formula & symmetry & functional & remark & transverse wave speed cT in a polycrystalline solid [km s⁻¹] & Debye temperature from elastic constants [K] \\
\hline
monoclinic ZnPb3S4 & C2/m & HSE06 & doubtful: it relaxed to a cell whose proportions differ from the given one's by over 8% & 1.610 & 179.0 \\